trigonal In2SrAsP in P-3m1
functional: G₀W₀@r2SCAN
Nv*K* (holes, G_0W_0): 1.9
single-shot GW effective mass of holes in the lightest direction: 0.07 m0
one-shot GW effective mass of holes in the heaviest direction: 0.55 m0
assured p-type complexity factor calculated with G0W0: 1.9
assured G0W0 hole DOS effective mass: 0.26 m0

tetragonal CdP2 in I4_122
functional: G₀W₀@r2SCAN
Nv*K* (holes, G_0W_0): 2.2
single-shot GW effective mass of holes in the lightest direction: 0.37 m0
one-shot GW effective mass of holes in the heaviest direction: 0.78 m0
assured p-type complexity factor calculated with G0W0: 1.0
assured G0W0 hole DOS effective mass: 0.39 m0

HfO2 in P42/nmc
functional: G₀W₀@r2SCAN
Nv*K* (holes, G_0W_0): 6.1
single-shot GW effective mass of holes in the lightest direction: 1.65 m0
one-shot GW effective mass of holes in the heaviest direction: 1.93 m0
assured p-type complexity factor calculated with G0W0: 2.8
assured G0W0 hole DOS effective mass: 2.82 m0

tetragonal Be2Si2C3 in P4_2/nmc
functional: G₀W₀@r2SCAN
Nv*K* (holes, G_0W_0): 6.9
single-shot GW effective mass of holes in the lightest direction: 0.81 m0
one-shot GW effective mass of holes in the heaviest direction: 1.90 m0
assured p-type complexity factor calculated with G0W0: 6.9
assured G0W0 hole DOS effective mass: 3.62 m0